DFT results

| Formula | System | Method | Remark | log10 of the rate constant of the forward reaction in s⁻¹ at 200 °C | log10 of the rate constant of the forward reaction in s⁻¹ at 300 °C | log10 of the rate constant of the forward reaction in s⁻¹ at 400 °C |
|---|---|---|---|---|---|---|
| the reaction Ir(C2H4)2(Cp)* → Ir(C2H4)(Cp)* + C2H4* on Ir(211) precovered with 5.5 H per nm² | 1.82 nm² cell | harmonic transition-state theory on r2SCAN+rVV10//rev-vdW-DF2 | the same calculation in rev-vdW-DF2 missed its lab check on clean surfaces' barriers; an adsorbate's ring lies on the surface, and has nearly left its metal; may be too fast, as any rise to the separated fragments isn't counted | 8.9 | 9.7 | 10.2 |